DFT results

Ba3O9SrTa2 (space group P-3m1, trigonal) by DFT-r2SCAN => theoretical density 7.16 g/cc, energy above the convex hull of competing phases -18 meV atom⁻¹, E_coh per atom 6.57 eV per atom
O6ReSb (space group P2_1/m, monoclinic) by r2SCAN+rVV10 => theoretical density 6.97 g/cc, energy above the convex hull of competing phases 34 meV atom⁻¹, E_coh per atom 5.03 eV per atom